Q: What does r2SCAN+U give for monoclinic Li2FeHP2O8 (P2_1, monoclinic)?
A: The electron mass (along a) is 35 m_e.